crystal	symmetry	functional	remark	E_mix (ref. LiZnP and LiZnAs, both F-43m) [meV per atom]
tetragonal Li2Zn2AsP	P-4m2	HSE06	doubtful: it includes the strain energy of another functional's geometry	4.479
Li4Zn4AsP3	P-43m	HSE06	doubtful: it includes the strain energy of another functional's geometry	3.400